formula & system & method & remark & result \\
\hline
F on O's site in amorphous In-Ga-Zn oxide (In:Ga:Zn = 1:1:2) & at an O site originally bonded to Ga at 1.82 Å, Zn at 1.96 Å, Zn at 1.97 Å & HSE06 (relaxed in HSE06) & a learned potential made the glass; not checked against measurements; one site in one model & O vacancy filling energy relative to ½F$_{2}$ (q = 0 empty, q = +1 filled, E$_{F}$ at the CBM, negative if exothermic) -4.35 eV; O vacancy filling energy relative to ½F$_{2}$ (q = +2 empty, q = +1 filled, E$_{F}$ at the CBM, negative if exothermic) -4.68 eV \\
substitutional N at the O site in a-InGaZnO with In:Ga:Zn = 3:1:1 & in place of an O atom that had three In nearest neighbors at 2.03, 2.06 and 2.09 Å & hybrid DFT (HSE06) & a learned potential made the glass; not checked against measurements, and a related check on crystals missed; one site in one model & O vacancy filling energy relative to ½N$_{2}$ (q = 0 empty, q = -1 filled, E$_{F}$ at the CBM, negative if exothermic) 1.55 eV; O vacancy filling energy relative to ½N$_{2}$ (q = +2 empty, q = -1 filled, E$_{F}$ at the CBM, negative if exothermic) 1.77 eV \\